| formula | symmetry | functional | result |
|---|---|---|---|
| Ca2Pt5Ge3 | Ibam, #72 | r²SCAN | plasma frequency 2.82 eV; rms Fermi velocity 3.29 ×10⁵ m/s; resistivity times mean free path 22.5 ×10⁻¹⁶ Ω m²; lowest plasma frequency 2.62 eV; highest plasma frequency 3.03 eV; resistivity times mean free path along best axis 21.6 ×10⁻¹⁶ Ω m² |
| NaLi2TcO4 | I-42m, #121 | r²SCAN | electrons per atom (filled shells, Tc 4d) 4.7; band centre from the valence band top (filled shells, Tc 4d) -5.03 eV; electrons per atom (filled shells, O 2p) 5.0; band centre from the valence band top (filled shells, O 2p) -4.47 eV |
| SrYCuTeS2 | Cmcm | r²SCAN+rVV10 | field gradient Vzz (Sr) -3.23 ×10²¹ V/m²; field gradient's asymmetry (Sr) 0.53; quadrupole coupling size (Sr) 23.8 MHz; highest NQR line (Sr) 3.88 MHz; field gradient Vzz (Y) 3.66 ×10²¹ V/m²; field gradient's asymmetry (Y) 0.71 |
| Mo12FeSi3 | Pmmm, #47 | r²SCAN | mean Bader charge (Mo) 0.17 e; mean Bader charge (Fe) -0.13 e; mean Bader charge (Si) -0.64 e |
| RbNaZn2P2 | P-3m1 | r²SCAN | field gradient Vzz (P) -1.65 ×10²¹ V/m²; field gradient's asymmetry (P) 0.00 |
| Cs2TlAlAs2 | Ibam, #72 | r²SCAN+rVV10 | quadrupole coupling size (As) 24.5 MHz; highest NQR line (As) 13.9 MHz |
| AgCuIn2Te4 | I-4, #82 | r²SCAN+rVV10 | field gradient Vzz (Te) -25.0 ×10²¹ V/m²; field gradient's asymmetry (Te) 0.65 |
| V2Pd8Sb | C2/m, #12 | r²SCAN | nearest neighbours (V–Pd) 2.63 Å; nearest neighbours (Pd–Pd) 2.68 Å; nearest neighbours (Pd–Sb) 2.72 Å |